shorted TiN/KNbO₃/TiN ferroelectric capacitor (tetragonal P4mm film, all layers (001)-oriented), 17 cation planes thick, ending in KO, rock-salt TiN strained to fit the film, abrupt single-domain model, polarity named as it started, planes counted from the interface that the polarization points away from; r2SCAN+rVV10 (remark: not checked against measurements; the electrode is strained by up to 6.0%; the film lost most of its polarization as it relaxed); layer-resolved out-of-plane cation–anion polar shift (cation layer 7): 0.07 Å; layer-resolved out-of-plane cation–anion polar shift (cation layer 8): 0.08 Å; layer-resolved out-of-plane cation–anion polar shift (cation layer 9): 0.03 Å; layer-resolved out-of-plane cation–anion polar shift (cation layer 10): 0.00 Å; layer-resolved out-of-plane cation–anion polar shift (cation layer 11): -0.03 Å; layer-resolved out-of-plane cation–anion polar shift (cation layer 12): -0.08 Å
InGaZnO4 (P2/m), Zn on In's site, Ga and Zn ordered in rows, charge 0, spin 1/2, on the In site with 6 O at a mean 2.19 Å, about C2h symmetry, nucleus: O with 1 Ga at 1.90 Å and 2 In at 2.16 Å, 2.82 Å from the atom with the most spin, mean of 2 alike; DFT-HSE06; N_p↑ − N_p↓ in the atom's PAW sphere: -0.003 electrons
gas-phase reaction SiH3(tBu) → SiH2 + isobutane; CCSD(T)//PBE0-D3(BJ); reaction enthalpy at 298 K: 214.3 kJ/mol
Si₃Ge in the P-4m2 structure with 12.5% In occupancy of the Ge sublattice (1.5×10²¹ cm⁻³), chemically ordered alloy, periodic neutral impurities, r2SCAN lattice of the undoped host, spin-orbit coupling neglected; HSE06 on r2SCAN geometries (remark: not checked against measurements); E_VBM − E_F: 0.399 eV; E_C − E_F: 1.094 eV
the reaction NH3* → NH2* + H* on Mo(110) precovered with 1.7 (CH3)3CN per nm², 1.75 nm² cell; RPBE//rev-vdW-DF2 (remark: any barrier to entering the layer is left out); E_TS relative to the gas-phase reactant: 0.27 eV
a-SiO₂ with OH coverage of 4.1 nm⁻², C atom (in C3H8ClOSi; bonded to 3 H and C) of the adsorbed product of the step O-Si(nPr)Cl2* + H2O → O-Si(nPr)Cl(OH)* + HCl (earlier: Si(nPr)Cl3 binds at O-H and loses Cl as HCl), 0.69 nm⁻² coverage; PBEsol ΔSCF on r2SCAN+rVV10 geometries (remark: not checked against measurements; one small patch, and a learned potential made the glass; the surface is metastable, as it has a lower form; the product may have lower forms); core-level C 1s binding-energy shift (relative to C bonded to 3 H and C in gaseous Si(nPr)Cl3): -0.70 eV
gaseous Cu(O2CH), name: (formato)copper; binary-encounter-Bethe (BEB) theory on Hartree-Fock orbitals with an ωB97M-V threshold (remark: not checked against measurements; its ionization threshold is unsure; Hartree-Fock's electronic state may differ from DFT's); total electron-impact ionization cross section at 10 eV: 0.0346 Å²; total electron-impact ionization cross section at 12 eV: 0.191 Å²; total electron-impact ionization cross section at 15 eV: 0.764 Å²; total electron-impact ionization cross section at 20 eV: 2.05 Å²; total electron-impact ionization cross section at 30 eV: 4.27 Å²; total electron-impact ionization cross section at 50 eV: 6.56 Å²
HBr adsorbed at the hydroxylated (111) facet of bixbyite-structured In₂O₃ bearing 3.4 bridging OH groups per nm², non-dissociative adsorption, θ = 0.56 nm⁻²; r2SCAN+rVV10 (remark: at best metastable, as a reacted form is lower in r2SCAN+rVV10); shortest adsorbate-surface Br(ads)···O(surf) contact (non-bonded): 2.86 Å; maximum adsorption-induced Br–H bond length change: 0.014 Å